DFT results

With r²SCAN+rVV10, we obtain for RuCo (R-3m) an electronic density of states near the Fermi level (within about 0.4 eV) of 1.042 states/eV per atom, an electron spin polarization in an energy window around EF of -16.71 % and a maximum site-projected spin moment of 2.047 Bohr magnetons. With vdW-DF3-opt2, we obtain for Cu5Sn (R32) an electronic density of states near the Fermi level (within about 0.4 eV) of 0.294 states/eV per atom. Calculations on the neutral point defect V(Rh) (site 2 of 2) in NbFeRh6 (P4/mmm) (32-atom simulation cell) with DFT (PBEsol) yield an electronic density of states near the Fermi level (within about 0.4 eV) of 0.913 states/eV per atom, an electron spin polarization in an energy window around EF of 6.41 %, a total magnetization of the cell of 14.24 Bohr magnetons and a maximum site-projected spin moment of 3.062 Bohr magnetons. Calculations on the point defect Pt(Nb) in 211 MAX phase Nb2AlC (1 out of 16) with HSE12+SOC yield an electronic density of states near the Fermi level (within about 0.4 eV) of 0.284 states/eV per atom. With DFT (PBEsol), we obtain for the point defect Sr(Ba) in BaZn2 (Imma) (1 out of 8) an electronic density of states near the Fermi level (within about 0.4 eV) of 0.666 states/eV per atom. Calculations on C substituting for N (site 1 of 2) in Zr4AlN3 (P63/mmc) (1 in 18) with DFT (PBEsol) yield an electronic density of states near the Fermi level (within about 0.4 eV) of 0.243 states/eV per atom. With DFT (PBEsol), we obtain for the neutral point defect V(Al) (next to 6 Al, 2 Ni and 6 Ru) in NbRu3Ni2Al4 (Amm2) (40-atom simulation cell) an electronic density of states near the Fermi level (within about 0.4 eV) of 0.454 states/eV per atom. With DFT (PBEsol), we obtain for ordered Ge1.5Si2.5C3 (Cm) an electronic density of states near the Fermi level (within about 0.4 eV) of 0.123 states/eV per atom. With AM05, we obtain for the neutral point defect V(W) in ordered Zr0.5Ti0.5WSi4 (C222) (24-atom simulation cell) an electronic density of states near the Fermi level (within about 0.4 eV) of 0.313 states/eV per atom. With r2SCAN meta-GGA, we obtain for the point defect In(Si) in Sc3CuZn3Si2 (P31m) (1 out of 6) an electronic density of states near the Fermi level (within about 0.4 eV) of 0.303 states/eV per atom. With r2SCAN meta-GGA, we obtain for the point defect Hf(Cu) in L12 Au3Cu (1 out of 8) an electronic density of states near the Fermi level (within about 0.4 eV) of 0.350 states/eV per atom. Calculations on the point defect Pt(Co) in Co2CuAl2 (R-3m) (1 out of 14) with r2SCAN meta-GGA yield an electronic density of states near the Fermi level (within about 0.4 eV) of 0.560 states/eV per atom, an electron spin polarization in an energy window around EF of -38.68 %, a total magnetization of the cell of 20.54 Bohr magnetons and a maximum site-projected spin moment of 1.683 Bohr magnetons. Calculations on the point defect W(Pd) in TiPd2 (I4/mmm) (1 out of 18) with SG4 yield an electronic density of states near the Fermi level (within about 0.4 eV) of 0.740 states/eV per atom. Calculations on Sn substituting for Pt in L12 TiPt3 (Pm-3m) (1 in 24) with DFT (PBEsol) yield an electronic density of states near the Fermi level (within about 0.4 eV) of 0.931 states/eV per atom. With MS1, we obtain for MnNi3Se4 (P-43m) an electronic density of states near the Fermi level (within about 0.4 eV) of 0.630 states/eV per atom. Calculations on Ge3SiC (C2/m) with GFN1-xTB (tight binding) yield an electronic density of states near the Fermi level (within about 0.4 eV) of 0.126 states/eV per atom.